DFT results

compound	space group	case	functional	result
Zr-Ti-Pd compound ZrTiPd2	-	(110) slab, about 13 Å thick, orientation given in the ordered crystal's axes, with nickel in place of the outermost palladium	DFT (PBEsol)	mean distance to the closest neighbouring atom 2.604 Å; separation of the outermost nuclei along the surface normal 10.87 Å; dNN between a substituted site and the rest of the film 2.316 Å
orthorhombic mercury zinc sulfide Hg2ZnS3(010) slab	Cmc21, #36	3.5 Å thick layer	hybrid DFT (HSE06)	mean distance to the closest neighbouring atom 2.333 Å; film thickness measured between the outermost atomic centers 1.634 Å; minimum distance between any two atoms 2.262 Å
rhombohedral Au-Ag-Zn compound Au2AgZn(11-20) slab	R-3m, #166	13.1 Å thick layer	DFT (r2SCAN)	mean distance to the closest neighbouring atom 2.695 Å; film thickness measured between the outermost atomic centers 11.70 Å; minimum distance between any two atoms 2.614 Å
tetragonal Co-Ni compound Co2Ni(110) slab	I4/mmm, #139	8.6 Å thick layer	DFT (PBEsol)	mean distance to the closest neighbouring atom 2.396 Å; film thickness measured between the outermost atomic centers 6.838 Å; minimum distance between any two atoms 2.377 Å
VMoTaO6	P-421m	(100) surface, 7.1 Å film	DFT (r2SCAN)	mean distance to the closest neighbouring atom 1.869 Å; film thickness measured between the outermost atomic centers 7.329 Å; minimum distance between any two atoms 1.786 Å
monoclinic hafnium titanium telluride HfTiTe4	P2/m, #10	freestanding sheet, 3 layers thick	r²SCAN+D3(BJ)	mean distance to the closest neighbouring atom 2.802 Å; separation of the outermost nuclei along the surface normal 16.90 Å; average interlayer spacing 6.698 Å
monoclinic vanadium aluminum germanide V8AlGe2(110) slab	C2/m, #12	7.9 Å thick layer	DFT (PBEsol)	mean distance to the closest neighbouring atom 2.416 Å; film thickness measured between the outermost atomic centers 6.904 Å; minimum distance between any two atoms 2.266 Å
cubic strontium gold antimonide Sr2AuSb(110) slab	Fm-3m, #225	11.0 Å thick layer	hybrid DFT (HSE06)	mean distance to the closest neighbouring atom 3.310 Å; film thickness measured between the outermost atomic centers 8.411 Å; minimum distance between any two atoms 3.266 Å
hexagonal Ta-Ni-Cu compound TaNiCu(11-20) slab	P-6m2, #187	8.3 Å thick layer	DFT (r2SCAN)	mean distance to the closest neighbouring atom 2.472 Å; film thickness measured between the outermost atomic centers 6.498 Å; minimum distance between any two atoms 2.357 Å
tetragonal barium manganese rhodium phosphide BaMnRhP2(100) slab	I-4m2, #119	3.9 Å thick layer	DFT (PBEsol)	mean distance to the closest neighbouring atom 2.435 Å; film thickness measured between the outermost atomic centers 4.590 Å; minimum distance between any two atoms 2.228 Å
ScNbP	Pnma	(010) surface, 5.3 Å film	DFT (r2SCAN)	mean distance to the closest neighbouring atom 2.601 Å; film thickness measured between the outermost atomic centers 3.626 Å; minimum distance between any two atoms 2.523 Å
hexagonal yttrium niobium nitride YNbN2(11-20) slab	P63/mmc, #194	6.3 Å thick layer	DFT (r2SCAN)	mean distance to the closest neighbouring atom 2.116 Å; film thickness measured between the outermost atomic centers 5.151 Å; minimum distance between any two atoms 1.954 Å